Computed values

PET-MAD-S 1.6 (machine-learned potential) run on Ta₂VC₃ in #15, strained +1.12% in shear between [100] and [010] finished: energy relative to the unstrained cell = 0.474 meV/atom, shear stress = 1.413 GPa
GFN1-xTB (tight binding) run on NbSe₂, nanosheet (remark: without LO-TO splitting) finished: highest zone-center phonon frequency = 266 cm-1
r2SCAN+rVV10 run on VSn2 in P6422, +3.6% uniaxial strain along [0001] finished: density of states within about 0.2 eV of the Fermi level = 0.237 states/eV per atom, spin polarisation near the Fermi level = -94.42 %, largest spin moment on one atom = 1.170 μB
rSCAN run on ordered Mn₃Si₀.₅Sn₀.₅C in #123 finished: calculated band gap = 0.0 eV
PBE0 run on NaCl-type CsBr, P = 2 GPa finished: calculated band gap = 6.6 eV; vs expt.: CsBr (Pm-3m) at ambient pressure: band gap 7.3 eV
AM05 run on CoAl₃ in #221 (remark: without LO-TO splitting) finished: highest zone-center phonon frequency = 414 cm-1
DFT-PBEsol run on SrPCl in I4mm finished: volume = 28 Å³/atom
GLLB-SC run on Pb₂P₂O₇ in #14, +4.5% equibiaxial strain in (001) (remark: doubtful) finished: mean electron effective mass = 1.14 m_e